collision theory for hard spheres 5 Å across predicts that the gas-phase insertion MoOCl4 + SiHCl → MoO(SiHCl2)Cl3 (remark: not checked against measurements; no saddle was found, and the real rate may be far lower; may be far slower at low pressure) has a log10 of an upper bound on the rate constant in cm³ molecule⁻¹ s⁻¹ (100 °C, high-pressure limit) of -9.5, a log10 of an upper bound on the rate constant in cm³ molecule⁻¹ s⁻¹ (200 °C, high-pressure limit) of -9.5, a log10 of an upper bound on the rate constant in cm³ molecule⁻¹ s⁻¹ (300 °C, high-pressure limit) of -9.4 and a log10 of an upper bound on the rate constant in cm³ molecule⁻¹ s⁻¹ (400 °C, high-pressure limit) of -9.4.
DFT-r2SCAN predicts that interstitial hydrogen in amorphous aluminum tin zinc oxide (Al:Sn:Zn = 1:2:4) (total charge -1, r(H–Zn)₁ = 1.66 Å, r(H–Zn)₂ = 1.73 Å, r(H···O) = 2.58 Å to the nearest O) (remark: a learned potential made the glass; this method's wavenumbers just missed their lab check) has a highest harmonic wavenumber of H of 1630 cm-1 and a Bader charge of H of -0.46 e.
DFT-r2SCAN gives GaAlAs₂ (P-4m2) doped with sulfur to 6.8×10²⁰ cm⁻³ (3.12% of the arsenic sites) (ordered alloy phase, periodic dopants in the neutral charge state, undoped r2SCAN lattice vectors, spin-orbit effects omitted) (remark: the same calculation in HSE06 missed its lab check; the sampled k-points may miss some valleys) a rise of the absorption edge (undoped host with as many electrons in jellium) of 0.365 eV, an optical effective mass (undoped host with as many electrons in jellium) of 0.329 m_e and a unscreened plasma energy (undoped host with as many electrons in jellium) of 1.69 eV.
DFT-r2SCAN predicts that a Zn atom (with a share of the trapped electrons; neighbours O at 1.95 and 2.04 Å; H at 1.74 Å; nearest metal In at 2.57 Å; 1.15 Å from the defect) at an O vacancy holding one H (charge -1; as H on metal; the missing O was bonded to 1 In and 2 Zn; nearest metals Zn at 1.2 Å, In at 1.8 Å, Zn at 2.0 Å, Zn at 3.2 Å and Zn at 3.3 Å) in a-InGaZnO (In:Ga:Zn = 2:1:3) (remark: not checked against measurements; a learned potential made the glass; it may ionize in a larger cell; metals trap two of the electrons, and in HSE06 such forms are almost never as stable as charge +1; without the cell's charged background, about 0.2 eV higher per unit of positive charge; with the core hole its sign may differ) has an initial-state Zn 1s binding-energy shift (relative to its element's mean in the defect-free film) of 1.08 eV and an initial-state Zn 1s binding-energy shift (relative to the same atom without the defect) of 1.19 eV.
r2SCAN+rVV10//rev-vdW-DF2 gives the reaction cyclo[CCH(O)CH2CH2CHCHCH2CH2]* + O* → cyclo[CCH(O)CH2CH2CCHCH2CH2]* + OH* on Ir(100) (remark: the same calculation in rev-vdW-DF2 missed its lab check) an activation barrier from the separately adsorbed reactants of 1.24 eV.
r2SCAN+rVV10 predicts that a single W adatom on two layers of pseudomorphic Ag on Mo(110) (remark: the adatom is metastable, as it's lower once it enters or rearranges the surface; the added element's arrangement is assumed) has a distance to the nearest Ag atom (at its lowest site) of 2.77 Å, a height above the clean surface's outermost atom (at its lowest site) of 2.02 Å, a Bader charge (at its lowest site) of 0.29 e and a magnitude of its Hirshfeld spin moment (at its lowest site) of 4.12 μB.
r2SCAN ΔSCF on r2SCAN+rVV10 geometries gives an N atom (bonded to H and 2 C, and to Hf of the surface) of intact adsorbed HNMe2 on clean (001)-oriented monoclinic HfO₂ surface (adsorbed at a surface density of 0.95 × 10¹⁴ per cm²) (remark: not checked against measurements; the surface is metastable, as it has a lower form) a core-level N 1s binding-energy shift (relative to N bonded to H and 2 C in gaseous HNMe2) of 1.00 eV, an initial-state part of the N 1s shift (relative to N bonded to H and 2 C in gaseous HNMe2) of 2.64 eV and a final-state (screening) part of the N 1s shift (relative to N bonded to H and 2 C in gaseous HNMe2) of -1.64 eV.
rev-vdW-DF2//r2SCAN+rVV10 predicts that the reaction N(surface) + 1/2 O2(g) → O(surface) + 1/2 N2(g) on initially bare NbN(100) with 7.7 × 10¹⁴ N cm⁻² replaced by O (0.78 nm² slab cell) (remark: not checked against measurements; a rebuilt layer, which a real surface needn't reach) has a mean reaction energy (from zero up to this coverage) of -1.86 eV.
PBEsol on HSE06 geometries gives an In dangling bond (backed by two P and one O) (charge 0; spin moment 1 μB; 0.4 Å into the InP from the interface; nearest its centre are In at 0.0 Å, O at 2.2 Å and P at 2.6 Å) in a stack of Al₂O₃ on InP(001) with In termination (remark: atoms' shifts narrowly missed their lab check; one small model of the interface) an initial-state O 1s binding-energy shift caused by the defect (one atom 4.3 Å from the defect's centre) of 0.07 eV.
binary-encounter-Bethe (BEB) theory on G0W0 levels//ωB97X-D3(BJ) predicts that gaseous InCl2(NMe2) (name: dichloro(dimethylamido)indium) (remark: not checked against measurements) has an electron energy at the peak of the ionization cross section of 74 eV.
DFT-r2SCAN predicts that the (C(O) + Hᵢ) complex in bixbyite indium oxide in Ia3̄ (N↑ − N↓ equivalent to 1 μB at q = +2 and 0 μB at q = +1) (remark: it has rearranged away from the named sites; one charge is never the lowest (negative U); the host also self-traps holes; from an extrapolated curve; such barriers missed their lab check, and real ones can be far lower) has a Marcus capture barrier (hole capture at charge +1) of 0.11 eV.
DFT-r2SCAN predicts that a Ga atom (bonded to 4 O; 3.72 Å from the defect) at an O vacancy (charge 0; the missing O was bonded to 2 In and 1 Ga; nearest metals Ga at 1.4 Å, In at 2.1 Å, In at 2.5 Å, Ga at 2.9 Å and Ga at 3.3 Å) in non-crystalline In-Ga oxide of metal composition In:Ga = 1:2 (remark: not checked against measurements; a learned potential made the glass; with the core hole its sign may differ) has an initial-state Ga 1s binding-energy shift (relative to its element's mean in the defect-free film) of 0.04 eV and an initial-state Ga 1s binding-energy shift (relative to the same atom without the defect) of 0.05 eV.
RPBE//rev-vdW-DF2 predicts that the reaction Ru(cymene)(tmm)* → Ru(cyclo[C(CH(CH3)2)CHCHC(CH2)CHCH])(tmm)* + H* on Ru(0001) precovered with 5.0 O per nm² (1.59 nm² cell, cymene: p-cymene, tmm: trimethylenemethane) (remark: any barrier to entering the layer is left out) has an energy of the transition state relative to the gas-phase reactant of 1.96 eV.
HSE06 ΔSCF on HSE06+D3(BJ) geometries predicts that a Hf atom (bonded to 1 H at 1.87 Å and 6 O at 2.03 to 2.51 Å; bonded to the added H; 2.7 Å into the amorphous HfO2 from the interface) at interstitial H (charge -1; 1.2 Å into the amorphous HfO2 from the interface) in a stack of 1L WSe₂ covered by amorphous HfO₂ (remark: atoms' shifts narrowly missed their lab check; one small model of the interface; the frozen core made Hf's shifts 21% too large in test molecules) has a core-level Hf 4f binding-energy shift (relative to the same atom without the defect) of -1.08 eV.
DD-RSH-CAM gives interstitial Ta in wurtzite AlN in P63mc (remark: a lower state may be missing; spin-orbit coupling matters here, and is left out; less sure for a partly filled d or f shell; a charge may not be stable; this method missed its lab check) a transition level above valence band (-1/-2) of 6.18 eV and a transition level below conduction band (-1/-2) of 0.22 eV.
RPBE on rescaled r2SCAN geometries gives an additional C atom in a-Ta₅₀Si₂₀N₃₀ (mean across simulation boxes, uncorrected for zero-point motion) (remark: not checked against measurements; a cell of the glass isn't fully settled; the settled glass's own saddles weren't calculated, which makes the barrier unsure; for H in metallic glasses such barriers are mostly above the measured ones; a learned potential made the glass) an activation energy of permeation (per atom, from diamond) of 2.02 eV.
HSE06 on r2SCAN geometries predicts that an O atom (bonded to 3 In and 1 Zn; 3.42 Å from the defect) at an O vacancy with one H 4.6 Å away (charge -1; as H on metal; the missing O was bonded to 3 In and 1 Zn; the metals nearest to the vacant site are In at 1.7 Å, In at 2.3 Å, In at 2.5 Å, In at 2.5 Å and Zn at 3.5 Å) in non-crystalline In-Zn oxide of metal composition In:Zn = 1:1 (remark: such values missed their lab check; a learned potential made the glass; it may ionize in a larger cell; metals trap two of the electrons, and in HSE06 such forms are almost never as stable as charge +1) has a quadrupole coupling C_Q of ¹⁷O of -1.47 MHz.
DFT-r2SCAN gives a free-standing 1.19 nm thick (111) film of gold in Fm3̄m (slab of 5 atomic layers, ordered N adlayer (6.8 atoms/nm²) on the top surface, 300 K, transport along [101̄], projected onto atomic spheres) (remark: the adsorbed layer is unstable against desorbing as molecules) a share of the ballistic conductance (on the adsorbed N) of 9.4 %, a share of the ballistic conductance (layer 1 from the top) of 18.1 %, a share of the ballistic conductance (layer 2 from the top) of 14.9 %, a share of the ballistic conductance (layer 3 from the top) of 19.9 %, a share of the ballistic conductance (layer 4 from the top) of 18.7 % and a share of the ballistic conductance (layer 5 from the top) of 19.0 %.
HSE06 ΔSCF on r2SCAN geometries predicts that F on Te's site in zinc-blende CdTe in F-43m (charge +1, atom: Te with 4 Cd at 2.76 to 2.87 Å, 5.4 Å from the defect) (remark: such values missed their lab check, which had only other elements) has a core-level Te 3d binding-energy shift (relative to the perfect crystal) of 0.38 eV.
r2SCAN+rVV10 gives a single Mn adatom on graphene with its in-plane lattice constant expanded by 1.5% in both directions a distance to the nearest C atom (at its lowest site) of 2.50 Å, a height above the clean surface's outermost atom (at its lowest site) of 2.03 Å, a Bader charge (at its lowest site) of 0.67 e and a magnitude of its Hirshfeld spin moment (at its lowest site) of 5.51 μB.
rev-vdW-DF2 gives an ordered monolayer of the alkyne C14H26 (R-C≡CH → RCC* + ½ H2, R = dodecyl) on bare Ta(110) (3.72 molecules per nm², 2 per cell) (remark: this kind of calculation missed its lab check; such tilts were far too large) a mean tilt of the tails from the surface normal of 49 degrees.
HSE06 + one-dimensional multiphonon theory gives the Al(C) defect in 4H-silicon carbide (at a hexagonal (h) C lattice site, total spin moment 2 μB in the +1 charge state and 1 μB in the 0 charge state) (remark: the same atoms are lower as another defect; the spin is unsure; from an extrapolated curve; other routes probably dominate; such values missed their lab check badly, and real capture can be far faster) a direct multiphonon capture cross-section at 150 K (hole capture at charge 0) of 9.3e-19 cm², a direct multiphonon capture cross-section at 450 K (hole capture at charge 0) of 2e-18 cm², a direct multiphonon capture coefficient at 300 K (hole capture at charge 0) of 1e-11 cm³/s and an activation energy of the capture cross-section near 300 K (hole capture at charge 0) of 0.02 eV.
binary-encounter-Bethe (BEB) theory on G0W0 levels//ωB97X-D3(BJ) predicts that gaseous Sb(SiH3)2 (name: bis(silyl)antimony) (remark: not checked against measurements) has a total electron-impact ionization cross section at 70 eV of 14.6 Å², a total electron-impact ionization cross section at 100 eV of 13.3 Å², a total electron-impact ionization cross section at 200 eV of 9.47 Å², a total electron-impact ionization cross section at 500 eV of 5.13 Å² and a total electron-impact ionization cross section at 1000 eV of 3.00 Å².
DFT-r2SCAN predicts that a Si dangling bond (backed by three Si, a centre of the Pb family) near the interface of Si₄O₅N₂/Si(001) interface (0.9 Å into the Si from interface 1, total charge +1, reaction: Si-H → bare Si + H on a nearby anion) (remark: one path at one site in one model; the same calculation in HSE06 missed its lab check) has an energy of the final state relative to the neutral passivated site alone and a hole at the valence edge of Si of 1.53 eV.